Computed values

compound	theory	remark	result
AlH3Cl adsorbed on the Al/Ni-terminated NiAl(110) surface	rev-vdW-DF2	-	shortest bond from adsorbate Al to surface Ni 2.43 Å; shortest bond from adsorbate Al to surface Al 2.66 Å; shortest bond from adsorbate H to surface Ni 1.54 Å; shortest bond from adsorbate H to surface Al 1.77 Å; Al-Cl bond length within the adsorbate 2.11 Å; longest Al-H bond length within the adsorbate 1.88 Å
Al(CH3)Cl on the (111) surface of nickel	rev-vdW-DF2	some starts fell apart, so it may be short-lived	shortest bond from adsorbate Al to surface Ni 2.38 Å; shortest bond from adsorbate Cl to surface Ni 2.33 Å; Al-C bond length within the adsorbate 1.96 Å; C-H bond length within the adsorbate 1.10 Å; Al-Cl bond length within the adsorbate 2.29 Å